## surface reaction Ta(NH)I4(ads) + H(ads) → Ta(NH)I3(ads) + HI(ads) on N-terminated ε-TaN(10-11)
rev-vdW-DF2 results
remark: this method puts whole depositions too far uphill; a pose with a barely broken bond is lower
reaction energy for separately adsorbed reactants and products: 2.19 eV

## otherwise H-terminated diamond (110) surface, reaction Cl* + H* → HCl(g) (recombinative desorption) at two bonded surface atoms (C-Cl and C-H), surface cell area 1.07 nm²
rev-vdW-DF2//r2SCAN+rVV10 results
remark: not checked against measurements
reaction energy to the separated products: 2.35 eV
reaction energy, final state = products on the surface before desorption: 2.16 eV
energy of desorption of the gaseous product: 0.19 eV

## AlH(CH3)2Cl* → AlH(CH3)2* + Cl* on Al/Cu-terminated θ-CuAl2(101)
r2SCAN+rVV10//rev-vdW-DF2 results
remark: this method puts whole depositions too far uphill; a bond is so stretched that an adsorbate may be little more than its pieces
reaction energy for separately adsorbed reactants and products: 0.05 eV

## HCOOH* → COOH* + H* on Ru(10-15) precovered with 8.9 CO/nm², 1.35 nm² surface supercell
optB88-vdW//rev-vdW-DF2 results
remark: not checked against measurements; the layer rearranges into a higher form than its reference, and a lower one may exist; the search may have missed a lower arrangement of the layer
reaction energy for separately adsorbed reactants and products: -0.07 eV

## fluorinated β-Ga2O3(010), with 11.6 F per nm², ligand transfer F* + SiF3Cl → Cl* + SiF4, which hands Cl to a top Ga atom (originally bonded to 3 F and 2 O), 1.37 nm² cell
r2SCAN+rVV10 results
remark: not checked against measurements; the ligand ends on another atom; the surface is metastable, as it has a lower form
ΔE_r from the lowest-energy bound state found to the separated products: 0.75 eV

## the reaction H2* → 2 H* on Al-terminated RuAl(100) precovered with 5.6 I per nm², 1.07 nm² cell
optB88-vdW//rev-vdW-DF2 results
remark: not checked against measurements; a stray imaginary mode, so a lower structure may lie near
reaction energy for separately adsorbed reactants and products: -0.21 eV

## amorphous SiOCN (hydrogen content 11 at.%, cell composition Si40O40N18C10H14), reaction Si-N + H2S → Si-SH + H-N of one molecule with one Si-N bond, at one Si–N bond (1.72 Å) chosen for its low-lying transition state, where the attacked Si has 1 O and 3 N neighbors and the leaving N has 1 H and 2 Si, at 116° and 116° to the bond
r2SCAN on r2SCAN+rVV10 geometries results
remark: the same calculation in r2SCAN+rVV10 missed its lab check on reaction energies; the glass is a bond-switching model; the attacked bond doesn't fully break
energy change on reaction, starting from the free gas and the gas-free glass (negative when favoured): 0.28 eV

## CH3C(CH)CH3(ads) → CH3C(C)CH3(ads) + H(ads) on Si-terminated Mo5Si3(110)
rev-vdW-DF2 results
remark: not checked against measurements
reaction energy for separately adsorbed reactants and products: -0.29 eV

## loss of one O atom from adsorbed CH2C(O)CHC(O)O to the Rh(100) surface, leaving CH2C(O)CHCO* and O*
optB88-vdW//rev-vdW-DF2 results
remark: not checked against measurements
reaction energy for separately adsorbed reactants and products: -0.08 eV

## otherwise clean InN(11-20), reaction C2H5* + H* → C2H6(g) (recombinative desorption) at two bonded surface atoms (In-C2H5 and N-H), 1.40 nm² cell
rev-vdW-DF2//r2SCAN+rVV10 results
remark: not checked against measurements
reaction energy to the separated products: 0.91 eV
reaction energy, final state = products on the surface before desorption: 0.66 eV
energy of desorption of the gaseous product: 0.25 eV

## reaction CN* → C* + N* on Al/Co-terminated CoAl(110) precovered with 3.3 I per nm², 0.91 nm² surface supercell
r2SCAN+rVV10//rev-vdW-DF2 results
remark: not checked against measurements; the slab's lower magnetic state isn't used
reaction energy for separately adsorbed reactants and products: 0.18 eV

## fluorinated (-111)-oriented slab of monoclinic ZrO2 with 18.0 × 10¹⁴ fluorine atoms per cm², ligand transfer F* + BCl3 → Cl* + BFCl2, which hands Cl to a top Zr atom (originally bonded to 5 F and 3 O; already with 1 Cl in place of as many F), surface unit cell of 1.33 nm²
ωB97M-V//r2SCAN+rVV10 results
remark: not checked against measurements; a surface atom is also pulled from its site; the starting surface has a lower form; the surface is metastable, as it has a lower form
reaction energy from the separated reactants to the adsorbed products, before desorption: -0.08 eV

## Zn2SiO4 (amorphous), reaction Si-O + CH3OH → Si-OCH3 + H-O of one molecule with one Si-O bond, for cleavage of one typical Si–O bond of length 1.66 Å, Si center bound to 4 O, departing O bound to 2 Si and 1 Zn, angles at O of 120° and 121° to the bond
r2SCAN+rVV10 results
remark: this method missed its lab check on reaction energies; a learned potential made the glass; other bonds change too; the search is unsure in glasses with a metal; includes a lasting rearrangement of the glass
energy change on reaction, starting from the free gas and the gas-free glass (negative when favoured): 2.21 eV

## surface reaction Si3H8* → SiH3SiH2* + SiH3* on the Si termination of HfSi(210) indexed with b < c < a
optB88-vdW//rev-vdW-DF2 results
remark: not checked against measurements; an adsorbate has partly split
reaction energy for separately adsorbed reactants and products: -0.57 eV

## Si0.5Ge0.5(100)-(2×1):F (one F per dimer atom), etch step (*Ge)(*Si)GeF2 + F2(g) → (*Si)GeF3 + *GeF (F2 breaking the Ge-Ge back bond; once the site has reacted with 1 F2), at the Ge that loses its 2.43 Å bond, starting from F at 1.72 and 1.78 Å, Si at 2.40 Å and Ge at 2.43 Å, 1.22 nm² surface cell
rev-vdW-DF2//r2SCAN+rVV10 results
remark: not checked against measurements; one random arrangement of the alloy
E_rxn (product minus isolated reactants): -5.61 eV
ΔE_rxn (separated reactants → product, best site found): -5.77 eV

## reaction CCHCH2CHCCHCHC* + O* → CCHCHCHCCHCHC* + OH* on the Pt(111) surface
optB88-vdW//rev-vdW-DF2 results
remark: not checked against measurements
reaction energy for separately adsorbed reactants and products: 0.21 eV

## reaction AlH(CH3)2Cl* + NiCl* → Al(CH3)2Cl* + NiHCl* on the Al-terminated NiAl(100) surface
optB88-vdW//rev-vdW-DF2 results
remark: this method puts whole depositions too far uphill; a bond is so stretched that an adsorbate may be little more than its pieces
reaction energy for separately adsorbed reactants and products: -0.25 eV

## La2Si2O7 (amorphous), reaction La-O + NH3 → La-NH2 + H-O of one molecule with one La-O bond, breaking one 2.36 Å bond, chosen for its low saddle-point energy, between an attacked La with 7 O ligands and a leaving O linking 3 La at 109° and 110° to the bond
r2SCAN+rVV10 results
remark: this method missed its lab check on reaction energies; a learned potential made the glass; other bonds change too; the search is unsure in glasses with a metal; the attacked bond doesn't fully break
energy change on reaction, starting from the free gas and the gas-free glass (negative when favoured): -0.49 eV

## Si(100)-(2×1), with one H on each dimer atom, etch step (*Si)2SiBr2 + Br(g) → (*Si)SiBr3 + *Si• (Br• breaking the Si-Si back bond; once the site has reacted with 1 HBr), 1.18 nm² cell
HSE06-D3(BJ)//r2SCAN+rVV10 results
remark: not checked against measurements; the path was followed in a higher electronic state; without the halogen atom's spin-orbit coupling
energy change from the separated reactants to the product: -1.29 eV

## reaction CpZrCl3* + AlCl2* → CpZrCl2* + AlCl3* on the Al-terminated ZrAl3(110) surface (D0_23 structure)
optB88-vdW//rev-vdW-DF2 results
remark: this method puts whole depositions too far uphill
reaction energy for separately adsorbed reactants and products: -0.48 eV

## the reaction Co(CH3CH(CH3)NC(CH3)NC(CH3)CH3)* → Co* + CH3CH(CH3)NC(CH3)NC(CH3)CH3* on Co/Si-terminated CoSi(100)
RPBE//rev-vdW-DF2 results
remark: this method puts whole depositions too far uphill
reaction energy for separately adsorbed reactants and products: 0.60 eV

## Hf(NH3)Br4* dissociation to Hf(NH2)Br4* + H* on the HfN(100) surface exposing both Hf and N
rev-vdW-DF2 results
remark: this method puts whole depositions too far uphill
reaction energy for separately adsorbed reactants and products: -0.48 eV

## otherwise unpassivated GaN(10-10) surface, reaction CH3* + H* → CH4(g) (recombinative desorption) at two bonded surface atoms (B-CH3 and N-H), surface cell area 1.32 nm²
rev-vdW-DF2//r2SCAN+rVV10 results
remark: not checked against measurements
reaction energy to the separated products: 0.43 eV
reaction energy, final state = products on the surface before desorption: 0.24 eV
energy of desorption of the gaseous product: 0.20 eV

## loss of one H atom from adsorbed C2H4 to the Ir(100) surface, leaving CH2CH* and H*
optB88-vdW//rev-vdW-DF2 results
remark: not checked against measurements
reaction energy for separately adsorbed reactants and products: -0.24 eV